Calculated properties

Compound, System, Functional, Remark, Stable charge state across the a-Hf0.5Zr0.5O2 band gap [e]
V_O with 2 added F near the a-Hf0.5Zr0.5O2/a-SiO2 interface, "z = 1.2 Å into amorphous Hf0.5Zr0.5O2, with z = 0 at interface 1", hybrid DFT (HSE06), one site in one model; shallow levels aren't counted; includes a wider rearrangement of the stack, 0.00